compound	case	theory	remark	result
sapphire (Al<sub>2</sub>O<sub>3</sub>)	C<sub>Al</sub>-C<sub>Al</sub> complex, charge -2, atom: O with 1 C at 1.42 Å and 3 Al at 1.92 to 2.20 Å, 1.4 Å from the defect	PBEsol ΔSCF on r²SCAN geometries	such values missed their lab check	core-level O 1s binding-energy shift (relative to the perfect crystal) 1.05 eV
O at the Σ7 (111) twist grain boundary in fcc Cu	interstitial, 0.86 solute atoms/nm²	r²SCAN + Landauer transport	this method missed its lab check on pure metals' clean boundaries; the solute changed the boundary's structure; may not be converged	specific resistance added to the clean boundary's 0.076 fΩ m²; specific resistance 0.180 fΩ m²; mean electron reflection probability 16.7 %; Landauer conductance per area 0.9288 ×10¹⁵ S/m²
gaseous MoCl5(SMe)	name: pentachloro(methanethiolato)molybdenum	ωB97M-V//ωB97X-D3(BJ)	not checked against measurements; far from the other functionals; spin-contaminated	vertical ionization energy 9.18 eV; anion vertical detachment energy 4.90 eV
gas-phase reaction COF2 → CF2 + O	-	a collision-limit estimate on r²SCAN-D4//PBE0-D3(BJ)	not checked against measurements	log10 of an upper bound on the high-pressure rate constant in s⁻¹ (200 °C) -57.5; log10 of an upper bound on the high-pressure rate constant in s⁻¹ (300 °C) -44.4; log10 of an upper bound on the high-pressure rate constant in s⁻¹ (400 °C) -35.2
second transition state in the aqueous cleavage of the Si-O bond of Si(OH)F2-OSiH3 (a cluster model of SiO2) by water (helped by NH4⁺)	3 further explicit waters, etchant at 1 mol/L, associative path; at this point: H transfer	ωB97M-V/SMD//B3LYP-D4	-	Si-O Wiberg bond order (bond to the leaving group) 0.70; intrinsic atomic orbital charge on the central Si 1.96 e; intrinsic atomic orbital charge on the leaving O -1.02 e
rock-salt TiC	-	RPBE//rev-vdW-DF2	not checked against measurements	harmonic free energy of formation at 200 °C -0.797 eV/atom; harmonic free energy of formation at 300 °C -0.792 eV/atom; harmonic free energy of formation at 400 °C -0.787 eV/atom
ZrCl<sub>4</sub>/Ge(100)-(2×1)-H (one H bonded to each dimer atom)	adsorbed without dissociation, 0.78/nm²	r²SCAN+rVV10	not checked against measurements	adsorption energy (negative if bound) -0.57 eV
single iridium adatom on suspended monolayer InSe without defects	-	rev-vdW-DF2 on r²SCAN+rVV10 geometries	the same calculation in r2SCAN+rVV10 missed its lab check	binding energy (at its deepest site, against the free atom, positive if bound) 5.68 eV; energy relative to the free atom (at the transition state for passing through) -3.87 eV
wurtzite AlN with Ca on 16.7% of the cation sites and Hf on 16.7% of the cation sites	(0001) film at 0% biaxial strain, one quasi-random Al32Ca8Hf8N48 cell	DFT (PBEsol)	not checked against measurements	longitudinal sound speed along c at open circuit 7.07 km/s
zinc-blende GeSi	V_Si, ordered cell, defect charge +2	DFT (r2SCAN)	a lower structure may have been missed; this charge state may not be the stable one	distance from the vacant site to Ge (the 4 nearest Ge) 2.39 Å
Au adatom on a free-standing 1H-WSe<sub>2</sub> monolayer containing a single top-layer Se vacancy	adsorption minimum, atom coming from beneath the sheet	r²SCAN+rVV10	-	Bader charge of Au -0.10 e; Hirshfeld moment of Au 0.56 μB; net spin moment 1 μB; shortest Au-Se distance 2.84 Å
baddeleyite (ZrO<sub>2</sub>)	point defect C<sub>O</sub>, charge -1, spin 1/2, on the O site with 4 Zr at a mean 2.21 Å, about C1 symmetry, nucleus: Zr with 6 O at 2.07 to 2.32 Å and 1 C at 2.19 Å, 2.19 Å from the atom with the most spin	hybrid DFT (HSE06)	this charge is never the stable one; the isotropic part is numerically unsure by about 3 MHz; the isotropic part lacks core polarization	principal ⁹¹Zr hyperfine value (smallest in size) -27.7 MHz; principal ⁹¹Zr hyperfine value (middle in size) -30.5 MHz; principal ⁹¹Zr hyperfine value (largest in size) -51.2 MHz